Calculated properties

| compound | symmetry | system | theory | lowest optical phonon frequency at Γ (imaginary shown as negative) [cm-1] |
|---|---|---|---|---|
| rutile tin dioxide | P42/mnm | 4.5 GPa | DFT (r2SCAN) | 101.1 |
| SrBi2S6 | P-31m | +2% axial strain in the [1-100] direction | DFT-PBEsol | -27.93 |
| ordered W0.75Mo0.25Ta2 | Immm | - | hybrid DFT (HSE06) | 99.93 |
| Sn3Se4Te2 | P-3m1 | +1.6% uniaxial strain along [11-20], other dimensions held | rVV10 | 17.69 |
| PtCd2 | Fm-3m | - | LDA+SOC | 131.1 |
| KCdSbCl6 | P312 | - | hybrid DFT (HSE06) | 27.29 |
| ordered Mg0.5Hg0.5S | Cm | - | MACE-MPA-0 (machine-learned potential) | 27.71 |
| Ti2Sn | P63/mmc | 12 GPa | HSE12 | 92.53 |